| Crystal | Symmetry | Case | Functional | Theoretical lowest direct band-gap energy E_dir [eV] |
|---|---|---|---|---|
| YBe2N2Cl | #187 | (0001) plane strained biaxially by -0.8% | LDA | 1.392 |